Calculated properties

Compound; Symmetry; Case; Theory; Remark; Result
Zr2OsCu; P4/mmm; (110) surface, 9.2 Å film; PBE; -; work function 3.96 eV
thorianite (thorium oxide); -; F_{O} center, 1 of 16 replaced; r²SCAN; -; substitution energy 1.63 eV
diamond-cubic Ge; Fd-3m; -; B3LYP; doubtful: the run may have ended in a false, metastable or unconverged electronic or spin state; calculated band gap 0.00 eV
3R-niobium(IV) sulfide; -; free-standing 2D crystal, layer count 3; r2SCAN+D3(BJ); -; "mean distance to the nearest neighbour 2.473 Å; height between the outermost atoms 15.27 Å; mean spacing of the layers 6.078 Å"
boron monoarsenide; -; Al_{B} center in a sheet, 1 of 16 replaced; HSEsol; doubtful: the step to a band edge, which was taken from another method's bands, may not hold here; ionization potential 5.62 eV
W4Se7S; R3m; -; PBE+D3(BJ); -; mean electron mass 0.49 electron masses
BaSrTiSnO6; I-4; -; r2SCAN0; doubtful: it includes the strain energy of another functional's geometry; energy of mixing from Sr2TiSnO6 and Ba2TiSnO6 in the I4/m structure 11.01 meV/atom
NbMoSe4; -; free-standing 2D crystal; SCAN; -; work function 5.61 eV
w-indium mononitride (11-20) surface; -; 5.4 Å thick film; PBE+D3(BJ); doubtful: it includes the strain energy of another functional's geometry; surface energy 1.59 J/m²
GeSSe; P3m1; free-standing 2D crystal, 1-layer slab; PBE+D3(BJ); doubtful: the gap is so narrow that the bands may be crossed or inverted; calculated band gap 0.09 eV
lanthanum aluminum oxide; Imma; Ca_{La} center, Ca doping level: 25%; r²SCAN; doubtful; "net spin moment of the cell 0.074 μB; largest spin moment on one atom 0.008 μB"
TaNbO5; P2/m; -; PBEsol; doubtful; "calculated widest gap near the Fermi level 1.820 eV; calculated gap between filled and empty levels 1.820 eV"